First-principles data

Cs<sub>2</sub>AuAs [Cmcm]
functional: PBEsol+D3(BJ)
direction-averaged hole mass m<sub>h</sub> (harmonic mean): 0.847 m₀